Within HSE06 hybrid DFT, a Fe atom occupying a Ga lattice site (Fe_Ga) in α-GaN (charge -1, spin 2, about Cs symmetry, nucleus: Ga with 4 N at 1.90 to 1.96 Å, 3.19 Å from the atom with the most spin, mean of 2 alike) is found to have a CQ(⁶⁹Ga) of -13.5 MHz, an asymmetry parameter η of 0.19, a Voronoi atomic spin population ρ of 0.005 electrons, an atomic s spin population ρs (PAW sphere) of 0.001 electrons, a p-projected spin magnetization within the atom's PAW sphere of 0.001 electrons and an integrated d spin density inside the atomic PAW sphere of 0.002 electrons.
Within HSE06 hybrid DFT, a Ga-on-Zn antisite defect complexed with an O self-interstitial (Ga_Zn–O_i) in InGaZnO4 [#10] (Ga and Zn ordered in rows, charge 0, spin 1/2, about C1 symmetry, nucleus: Ga with 5 O at 1.81 to 2.18 Å, 1.81 Å from the atom with the most spin) (remark: this charge is never the stable one) is found to have a CQ(⁶⁹Ga) of -41.8 MHz, an asymmetry parameter η of 0.45, a Voronoi atomic spin population ρ of -0.007 electrons, an atomic s spin population ρs (PAW sphere) of -0.004 electrons, a p-projected spin magnetization within the atom's PAW sphere of -0.007 electrons and an integrated d spin density inside the atomic PAW sphere of 0.001 electrons.
A C atom occupying an O lattice site complexed with a C atom occupying an O lattice site (C_O–C_O) in monoclinic Ga2O3 (charge -1, spin 1/2, on the O site with 3 Ga at a mean 1.87 Å and the O site with 3 Ga at a mean 1.87 Å, about C2h symmetry, nucleus: Ga with 5 O at 1.96 to 2.25 Å and 1 C at 1.99 Å, 1.99 Å from the atom with the most spin, mean of 2 alike) was studied in DD-PBE0 on HSE06 geometries, where its CQ(⁶⁹Ga) equals -49.9 MHz and its Voronoi atomic spin population ρ equals 0.001 electrons.